Computed values

formula & symmetry & case & method & remark & M_tot per cell [μ_B] & maximum spin magnetic moment on a single atom [μ_B] \\
\hline
Mg2CoH5 & P4/nmm & neutral H vacancy (site 2 of 2), 32-atom cell & GGA-PBEsol & doubtful: the moment doesn't fit the electron count, so bands are partly filled on this k-mesh & 0.821 & 0.279 \\
CsSrCO3F & Amm2 & La-for-Sr substitution, substitution level 1/4 & DD-RSH-CAM & doubtful & 0.250 & 0.120 \\
Rb2CoS2 & Ibam & Sr-for-Rb substitution, substitution level 1/12 & r2SCAN+rVV10 & not the ground state & 17 & 2.418 \\
Zn3Mo2O9 & P21/m & W substituting for Zn (site 2 of 3), 1 in 6 & GGA-PBEsol & doubtful: the moment doesn't fit the electron count, so bands are partly filled on this k-mesh & 1.333 & 0.659 \\
MgBe2Zn2S5 & R3m & Ga-for-Zn substitution (site 2 of 2), substitution level 1/6 & r2SCAN+D4 & - & 1 & 0.255 \\
ε-iron monosilicide & P2_13 & P-for-Si substitution, substitution level 1/16 & r²SCAN & doubtful: the moment doesn't fit the electron count, so bands are partly filled on this k-mesh & 15.96 & 1.419 \\
α-quartz silicon dioxide & - & Na-for-Si substitution, 16.7% Na doping & r²SCAN & doubtful: the cell's symmetry or starting geometry may have kept it from a lower structure & 3 & 0.638 \\
chalcopyrite magnesium silicon arsenide & - & Nb-for-Mg substitution, substitution level 1/16 & HSE & - & 1 & 0.716 \\
Mg2CuGaS4 & I-42m & Pt-for-Cu substitution, substitution level 1/5 & rMS-RPBEl & - & 0.999 & 0.489 \\
Mn3WO6 & R3 & neutral Mn vacancy (site 2 of 3), 40-atom cell & r²SCAN & - & 17 & 4.307 \\
ordered BiSeCl0.5I0.5 & P3m1 & S-for-I substitution, substitution level 1/4 & r2SCAN+D3(BJ) & - & 1 & 0.309 \\
MgY2HfO6 & P2_1/c & P-for-O substitution (site 3 of 3), substitution level 1/24 & r2SCAN+D3(BJ)-ATM & - & 1 & 0.468 \\